First-principles data

AlZr3N4 (Pm-3m) by r²SCAN+rVV10 -> density 6.45 g/cm³, energy above competing phases 310 meV/atom, cohesive energy 6.74 eV/atom, states at Fermi level 0.29 per eV per atom
CaMnO3 (Pnma) by r²SCAN+U -> energy of a vacancy of O in a face 1.37 eV
Sc2PdAl (P4/mmm) by r2SCAN -> formation energy -0.7 eV/atom
K2Ir3O8 (C2/m) by r2SCAN -> density 6.61 g/cm³, energy above competing phases 36 meV/atom, cohesive energy 4.65 eV/atom
HfZr4N5 (I4/m) by r2SCAN -> volume 12 Å³/atom
alpha-GeTe by r²SCAN+rVV10 -> formation energy 0.0 eV/atom; vs observed: formation enthalpy -7.8 kcal/mol, or -0.169 eV/atom (298 K)
TiTa3(110) surface (Fm-3m) by the study of adsorption in HSE06 (starting from r²SCAN's structures) -> adsorption energy of H by HSE06 -1.18 eV
Ag2Ga2Se3S (C2) by the study of doping limits (r²SCAN+rVV10, against HSE06's band edges) -> n-type doping limit below the conduction-band bottom 0.48 eV, p-type doping limit above the valence-band top -0.11 eV
WAl3 (I4/mmm), (112) surface by r2SCAN -> work function 4.5 eV
RhIr4 (I4/m) by r²SCAN+rVV10 -> density 20.73 g/cm³, energy above competing phases 0 meV/atom, cohesive energy 7.26 eV/atom, states at Fermi level 0.97 per eV per atom
Mg2SiN4 (P-4) by r2SCAN -> volume 12 Å³/atom
NaPt4Ga2 (P42/mnm), neutral missing gallium atom, Ga-rich limit by r2SCAN -> formation energy 2.9 eV
BaCa6O(PO4)4 (R-3m) by r2SCAN -> depth of the self-trapped hole's level 2.68 eV, hole self-trapping energy 1.34 eV
CaNb3O6 (Immm) by HSE06 (remark: the magnetic order is undecided) -> net magnetic moment 0.0 μB/atom
AgIn2AsSe2 (I-4m2) by the study of doping limits (r²SCAN, against HSE06's band edges) -> n-type doping limit below the conduction-band bottom -0.56 eV, p-type doping limit above the valence-band top 0.38 eV, higher doping limit 0.38 eV
Cu8Mg4Ge4Te15Cl (Cm) by HSEsol -> volume 28 Å³/atom
ScAl3 (R-3m) by r2SCAN -> density 3.05 g/cm³, energy above competing phases 26 meV/atom, cohesive energy 4.16 eV/atom, states at Fermi level 0.29 per eV per atom; vs observed: ScAl3 (Pm-3m): density 3.032 g/cm³ (X-ray density)
TiWTc2(211) surface (Fm-3m) by r2SCAN -> work function 4.0 eV
La7Pb3O2 (Cmmm) by r2SCAN -> density 8.22 g/cm³, energy above competing phases 68 meV/atom, cohesive energy 4.94 eV/atom, states at Fermi level 0.72 per eV per atom
MgIn2N2 (R-3m) by HSE06 -> theoretical least direct gap 1.18 eV, theoretical band gap with spin-orbit coupling 1.11 eV
Pd3Sn2(100) surface (Ibam) by the study of adsorption in HSE06 (starting from r²SCAN's structures) -> adsorption energy of CO by HSE06 -1.575 eV
Ag2RuBr6 (R-3) by r²SCAN+rVV10 -> density 5.66 g/cm³, energy above competing phases -7 meV/atom, cohesive energy 2.83 eV/atom, states at Fermi level 0.43 per eV per atom
RuAsSe (P21/c) by r2SCAN -> shear modulus 102 GPa, Young's modulus 249 GPa
CuGa3As2Se2 (P-4m2) by a search for surface states (r²SCAN+rVV10) -> theoretical reach of empty surface states into the gap 0.00 eV, theoretical reach of filled surface states into the gap 0.00 eV, theoretical part of the gap that surface states fill 0.00 eV
Ba15CaZr4Ti12O48 (R3m) by HSE06 -> formation energy -3.3 eV/atom
PdZrF6 (R-3) by r²SCAN+rVV10 -> elongation of the equilibrium shape 1.09, flatness of the equilibrium shape 1, share of the equilibrium shape on its main form of face 66 %, mean surface energy of the equilibrium shape 0.54 J/m², formation energy of a 5 nm particle -2.963 eV per atom, sphericity of the equilibrium shape 0.90
kesterite Cu2ZnSnSe4 (I-4), (101) surface by r2SCAN -> surface energy 0.4 J/m2
wolframite-type ScNbO4 (P2/c) by r2SCAN -> depth of the self-trapped electron's level 1.18 eV, electron self-trapping energy 0.40 eV
PtSbI (Pmmn) by r²SCAN+rVV10 -> volume 29 Å³/atom
BaRhSb2 (Cmcm) by PBEsol -> bulk modulus 70 GPa
(H3O)4HfWF12 (C2/m) by r²SCAN+rVV10 -> theoretical band gap 0.9 eV
Pb3V2O8 (R-3m) by r2SCAN -> density 7.48 g/cm³, energy above competing phases 21 meV/atom, cohesive energy 5.15 eV/atom